Simulation summary

Formula	Symmetry	Theory	Result
Na4Zn	I4/mmm	DFT (PBEsol)	bulk modulus 10 GPa
Sc2Zn4AlGa3	C222	r2SCAN+SOC	energy of formation -0.3 eV per atom
ε-TaN	P-62m	WC	density of states within about 0.2 eV of the Fermi level 0.100 states/eV per atom
Cd6BeS7	R3m	AM05	mean electron mass 0.15 electron masses